Simulation summary

WC gives LaPdZnGe2 (I-4m2) an energy of formation of -0.75 eV/atom. RPA@r2SCAN predicts that F6LiNaPd (P312) has an energy of formation of -2.15 eV/atom. DFT (PBEsol) gives CaCo4Ge4Sr (Cmmm) an energy of formation of -0.49 eV/atom. DFT (PBEsol) predicts that RhCu (P4mm) has an energy of formation of 0.08 eV/atom.